DFT results

When the (11$\bar{1}$) facet of N$_2$S$_3$O$_5$ [P2$_1$/c, No. 14] is calculated with r²SCAN+rVV10, the E$_{vac}$ − E$_{VBM}$ is 8.55 eV. When the (110) facet of Ca$_6$Sn$_2$O [Fm$\bar{3}$m, No. 225] is calculated with r²SCAN, the E$_{vac}$ − E$_{VBM}$ is 2.06 eV. We ran r²SCAN on the (001) facet of Y$_2$MoO$_5$ [Pnma, No. 62] and found that its E$_{vac}$ − E$_{VBM}$ is 3.81 eV. We ran r²SCAN+rVV10 on the (001) surface of MgSeO3 [Pnma] and found that its E$_{vac}$ − E$_{VBM}$ is 6.68 eV. When the (110) facet of In$_2$GeSe [I$\bar{4}$2d, No. 122] is calculated with r²SCAN, the E$_{vac}$ − E$_{VBM}$ is 4.97 eV. We ran r²SCAN on the (011) facet of CsAsTeO$_6$ [Imma, No. 74] and found that its E$_{vac}$ − E$_{VBM}$ is 4.81 eV. We ran r²SCAN on the (100) facet of malayaite (CaSnSiO$_5$) and found that its E$_{vac}$ − E$_{VBM}$ is 6.67 eV. We ran r²SCAN+D4 on the (0001) facet of BiGeTe$_3$ [P$\bar{3}$1m, No. 162] and found that its E$_{vac}$ − E$_{VBM}$ is 5.26 eV. When the (110) facet of RbCuO$_2$ [Cmcm, No. 63] is calculated with r²SCAN, the E$_{vac}$ − E$_{VBM}$ is 3.47 eV. When the (001) surface of Sr2MgTeO6 [I4/m] is calculated with r²SCAN+U+rVV10, the E$_{vac}$ − E$_{VBM}$ is 4.27 eV. We ran r²SCAN on the (100) facet of ScV$_3$O$_9$ [P2$_1$/m, No. 11] and found that its E$_{vac}$ − E$_{VBM}$ is 8.25 eV. We ran r²SCAN on the (130) surface of BaLaCuTe3 [Cmcm] and found that its E$_{vac}$ − E$_{VBM}$ is 4.28 eV. We ran r²SCAN on the (10$\bar{1}$2) facet of SrCa$_2$O$_3$ [P$\bar{3}$m1, No. 164] and found that its E$_{vac}$ − E$_{VBM}$ is 4.01 eV. When the (001) surface of Tl4PbTe3 [I4/mcm] is calculated with r²SCAN+rVV10, the E$_{vac}$ − E$_{VBM}$ is 4.52 eV. We ran r²SCAN+rVV10 on the (010) surface of SiS [Cmc21] and found that its E$_{vac}$ − E$_{VBM}$ is 5.19 eV. We ran r²SCAN on the (10$\bar{2}$) facet of Cu$_5$GeO$_4$ [P2$_1$/c, No. 14] and found that its E$_{vac}$ − E$_{VBM}$ is 5.43 eV. When the (012) facet of MgSiAsP [I2$_1$2$_1$2$_1$, No. 24] is calculated with r²SCAN+rVV10, the E$_{vac}$ − E$_{VBM}$ is 5.46 eV. When the (010) surface of Sr2TaN3 [C2/c] is calculated with r²SCAN+rVV10, the E$_{vac}$ − E$_{VBM}$ is 2.48 eV. We ran r²SCAN on the (001) facet of tetragonal lanthanum oxychloride and found that its E$_{vac}$ − E$_{VBM}$ is 7.49 eV. When the (111) facet of Tl$_2$Pb$_2$Te$_3$ [C2/c, No. 15] is calculated with r²SCAN+rVV10, the E$_{vac}$ − E$_{VBM}$ is 4.46 eV. When the (110) facet of thortveitite (scandium disilicate) [C2/m, No. 12] is calculated with r²SCAN, the E$_{vac}$ − E$_{VBM}$ is 7.48 eV. We ran r²SCAN on the (100) surface of SrPo [Fm-3m] and found that its E$_{vac}$ − E$_{VBM}$ is 4.56 eV. When the (310) facet of Ag$_2$HgSI$_2$ [Cmc2$_1$, No. 36] is calculated with r²SCAN+rVV10, the E$_{vac}$ − E$_{VBM}$ is 6.14 eV. When the (11$\bar{2}$0) facet of ZnAlAsSe [R3m, No. 160] is calculated with r²SCAN+rVV10, the E$_{vac}$ − E$_{VBM}$ is 5.79 eV.